{"formula": "low-density amorphous InGaZnO4 (5.53 g/cm³)", "case": "O atom (bonded to 3 In and 1 Zn; 3.06 Å from the defect) at an O vacancy holding one H (charge -1; as H on metal; the missing O was bonded to 1 In, 1 Ga and 1 Zn; nearest metals Zn at 1.8 Å, In at 2.4 Å, Ga at 2.8 Å, In at 2.9 Å and Zn at 3.0 Å)", "xc": "LAK on r²SCAN geometries", "remark": "such values missed their lab check; a learned potential made the glass; metals trap two of the electrons, and in HSE06 such forms are almost never as stable as charge +1; includes a lasting rearrangement of the glass", "¹⁷O QCC (C_Q) [MHz]": -1.28}